Simulation summary

Task: estimate the r2SCAN meta-GGA result for the (010) surface of Ca2Mg3Au2Ga (space group Cm) (4.4 Å film).
Answer: E_surf 0.90 J/m²